Computed values

1. TaNbSiTe4 (P21/c): r²SCAN+rVV10 κph,a (300 K, r2SCAN BTE) 18.37 W/m·K, b-axis lattice thermal conductivity at 300 K from the Boltzmann transport equation with r2SCAN 17.87 W/m·K, κph ∥ c (300 K, BTE, r2SCAN) 2.96 W/m·K, phonon mean free path at 50% cumulative lattice thermal conductivity at 300 K (BTE, r2SCAN) 119.5 nm, κL (avg., isotopically pure, 300 K, r2SCAN-BTE) 12.85 W/m·K, 4-phonon to total scattering rate ratio for heat-carrying modes (phonon BTE, r2SCAN, 300 K) 2.0 %
2. Al2Si7C7N2 (Pmn21): HSE06 theoretical bandgap energy 2.25 eV
3. 1T-TiSe2 (P-3m1): r²SCAN+D4, for the best-conducting or the mean polarisation photon energy at which the imaginary part of the interband dielectric function reaches 1 (highest-conductivity polarization or polarization average) 0.39 eV
4. Y2GeO5 (Pnma): HSE06 theoretical bandgap energy 5.41 eV